formula	symmetry	system	theory	remark	result
Pd3PtCu2Al2	Fmm2	-	r2SCAN	-	density of states within about 0.4 eV of the Fermi level 0.263 states/eV per atom; shear modulus (Hill average) 55.97 GPa; Young's modulus (Hill average) 152.4 GPa; energy of mixing from Pt2CuAl and Pd2CuAl in the Pmmm structure -5.588 meV/atom; Poisson's ratio (Hill average) 0.362; longitudinal speed of sound in a polycrystal 4.940 km/s
Ti2Rh5Si	Pbam	-	HSE06	-	density of states within about 0.4 eV of the Fermi level 0.296 states/eV per atom
Zr2PdCu3In2	P-4m2	-	N12	-	density of states within about 0.4 eV of the Fermi level 0.296 states/eV per atom
ScRh2CoB	P4/mmm	manganese-on-rhodium substitution, 1 in 12	r2SCAN	-	density of states within about 0.4 eV of the Fermi level 0.299 states/eV per atom; spin polarisation near the Fermi level -59.97 %; net spin moment of the cell 8.105 μB; largest spin moment on one atom 2.573 μB
Mg3Cu2Zn2P4	P-3m1	neutral phosphorus-site vacancy (7-fold site), 33-atom cell	r²SCAN+D3(BJ)-ATM	-	density of states within about 0.4 eV of the Fermi level 0.143 states/eV per atom
BaCa2Mg	C2/m	cesium-on-barium substitution, 1 in 8	PBEsol	-	density of states within about 0.4 eV of the Fermi level 1.133 states/eV per atom
La4RhIn	C2/c	mercury-on-indium substitution, 1 in 4	PBEsol	-	density of states within about 0.4 eV of the Fermi level 1.066 states/eV per atom
LaAuAs	P3m1	neutral lanthanum-site vacancy, 27-atom cell	PBEsol	-	density of states within about 0.4 eV of the Fermi level 0.499 states/eV per atom
NbSn	Cmcm	-	optB88-vdW	-	density of states within about 0.4 eV of the Fermi level 0.606 states/eV per atom
ScPd14Zn	P4/mmm	-	LDA	-	density of states within about 0.4 eV of the Fermi level 1.107 states/eV per atom
TaTi3C4	Cmmm	-	HSE06	-	density of states within about 0.4 eV of the Fermi level 0.181 states/eV per atom
La3In4Ge	I4/mcm	Sn substituting for In, 1 in 16	optB88-vdW	doubtful: the cells may differ in a second way, such as a distortion that only some of them made, so their differences needn't come from the stated change	density of states within about 0.4 eV of the Fermi level 0.645 states/eV per atom